Ba2La4CuPtO10 in Cmmm; r²SCAN+U; modulus of rigidity 53 GPa; modulus of elasticity 140 GPa
KZnAs in P6̄m2; HSE06 with spin-orbit coupling where it matters, over all directions; electron effective mass m* 0.12 m₀
Li₃PaO₄ in I4/mmm, temperature: 50; Boltzmann equation in the hybrid HSE06; HSE06-BTE ⟨κ_l⟩ at 50 K 6.00 W m⁻¹ K⁻¹; LTC in the most thermally resistive direction at 50 K from the phonon Boltzmann equation at the HSE06 level 3.11 W m⁻¹ K⁻¹; lattice thermal conductivity anisotropy ratio κ_max/κ_min at 50 K (BTE, HSE06) 2.39; mean relative phonon linewidth at 50 K (BTE, HSE06) 4.26 %; fractional contribution of the wave-like channel to κ_ph at T = 50 K (BTE, HSE06 force constants) 1.08 %
Bi2OSe2 in P4/nmm; vdW-DF-cx; ρ 8.26 g/cm3; energy relative to competing phases 38 meV per atom